Computed values

a (110)-oriented TaVC$_{2}$ surface [P4/mmm] (6.5 Å thin film) was studied in DFT-PBE, where its work function Φ equals 3.76 eV. A neutral Zn-on-Pb antisite in ZnPb [Pm-3m] (32-atom cell, Pb-rich) was studied in DFT-PBE, where its formation enthalpy equals -0.63 eV.